First-principles data

Q: What does DFT (r2SCAN) give for an O atom (bonded to 1 In, 1 Ga and 2 Zn; 3.57 Å from the defect) at interstitial H (charge -1; as a hydroxyl; nearest metals Ga at 2.3 Å, Ga at 2.3 Å, Zn at 2.4 Å, Zn at 2.5 Å and In at 3.2 Å) in InGaZnO4 (amorphous, quench rate = 270 K/ps) (remark: not checked against measurements; a learned potential made the glass; metals trap two of the electrons, and in HSE06 such forms are almost never as stable as charge +1; includes a lasting rearrangement of the glass; without the cell's charged background, about 0.2 eV higher per unit of positive charge; with the core hole its sign may differ)?
A: The O 1s binding energy shift in the initial-state approximation, relative to the O mean in the pristine film is 0.06 eV and the initial-state ΔBE(O 1s) vs. the same atom without the defect is 0.11 eV.